DFT results

At the HSE06 level, the monoclinic ordered Hf0.5Zr0.5O2 (102) surface (space group P21) (ZrO-terminated, with HfO beneath, from the bulk band edges) shows an electron affinity χ of 1.9 eV.
According to r2SCAN+U, the tetragonal Ag2VF6 (001) surface (space group P42/mnm) (Ag-terminated, with 2 F beneath, from the bulk band edges) has an electron affinity χ of 4.7 eV.
At the HSE06 level, the orthorhombic InGaAlSb3 (001) surface (space group Imm2) (Sb-terminated, with Ga, Sb and Al beneath, from the bulk band edges) shows an electron affinity χ of 4.5 eV.
According to r²SCAN, the orthorhombic Cu2ZnGeSe2S2 (100) surface (space group Fmm2) (terminated by half a layer of Cu2S2, with ZnGeSe2 beneath, from the bulk band edges) has an electron affinity χ of 5.0 eV.
According to HSE06, the monoclinic Bi3CuO6 (110) surface (space group P2/m) (O-terminated, with O and BiO beneath, from the bulk band edges) has an electron affinity χ of 4.8 eV.
At the r2SCAN+U level, the tetragonal GdMoO4 (110) surface (space group I41/amd) (terminated by half a layer of O, with half a layer of GdMo, half a layer of O and 2 O beneath, from the bulk band edges) shows an electron affinity χ of 4.2 eV.
At the r²SCAN level, the monoclinic FePSe (100) surface (space group P21/c) (Se-terminated, with Fe beneath, from the bulk band edges) shows an electron affinity χ of 4.9 eV.
According to HSE06, the (121) surface of Y2ZnS4 (space group Pnma) (ending in half a plane of S over S, half a plane of S and S, from the bulk band edges) has an electron affinity χ of 3.7 eV.
According to HSE06, the tetragonal ordered MgTe0.5S0.5 (001) surface (space group I-42d) (terminated by half a layer of Mg, with TeS beneath, from the bulk band edges) has an electron affinity χ of 3.3 eV.
According to r2SCAN+rVV10, the (011) surface of Sb2Te2S (space group Pnma) (ending in Te over Sb, from the bulk band edges) has an electron affinity χ of 4.7 eV.
At the HSE06 level, the (110) surface of MgV2O6 (space group C2/c) (ending in O (out of VO) over V (out of VO) and O, from the bulk band edges) shows an electron affinity χ of 5.5 eV.
According to r2SCAN+U, the (12-1) surface of Ca2MnVO6 (space group P21/m) (ending in 2 O over O, from the bulk band edges) has an electron affinity χ of 5.1 eV.
According to r²SCAN, the (001) surface of BaSrLaBiO6 (space group P-1) (ending in O over O and LaBi, from the bulk band edges) has an electron affinity χ of 2.6 eV.
At the r2SCAN+U level, the tetragonal Sr2MnMoO6 (001) surface (space group I4/m) (O-terminated, with 2 Sr beneath, from the bulk band edges) shows an electron affinity χ of 2.1 eV.
According to r2SCAN+U, the (001) surface of IrV3O9 (space group C2/c) (ending in half a plane of IrO over O, from the bulk band edges) has an electron affinity χ of 5.5 eV.
At the HSE06 level, the orthorhombic ordered Ba0.25Sr0.75O (010) surface (space group Cmmm) (Sr2O2-terminated, with BaSrO2 beneath, from the bulk band edges) shows an electron affinity χ of 0.4 eV.
According to HSE06, the cubic barium fluoride (331) surface (F-terminated, with Ba beneath, from the bulk band edges) has an electron affinity χ of -0.4 eV.
According to r2SCAN+rVV10, the (110) surface of Ca3In2As4 (space group Pnnm) (ending in As over In, Ca and As, from the bulk band edges) has an electron affinity χ of 3.9 eV.
According to r²SCAN, the orthorhombic Bi2OS2 (150) surface (space group Cmc21) (BiS-terminated, with Bi beneath, from the bulk band edges) has an electron affinity χ of 3.4 eV.
At the HSE06 level, the rhombohedral Co2Sn3Te3 (01-12) surface (space group R-3) (terminated by half a layer of Sn, with Te beneath, from the bulk band edges) shows an electron affinity χ of 3.6 eV.
At the r²SCAN level, the orthorhombic TlFe2Se2 (010) surface (space group Cmcm) (Tl-terminated, with Se beneath, from the bulk band edges) shows an electron affinity χ of 2.6 eV.
According to r2SCAN+rVV10, the beta-rhenium tetrachloride (011) surface (Cl-terminated, with Cl, Cl and Cl beneath, from the bulk band edges) has an electron affinity χ of 5.4 eV.
According to HSE06, the orthorhombic CsDyZnSe3 (010) surface (space group Cmcm) (Cs-terminated, with 2 Se beneath, from the bulk band edges) (remark: 4f levels left out) has an electron affinity χ of 0.4 eV.
According to r2SCAN+rVV10, the monoclinic Pb2CdO2Cl2 (110) surface (space group C2/m) (Cl-terminated, with PbO beneath, from the bulk band edges) has an electron affinity χ of 3.8 eV.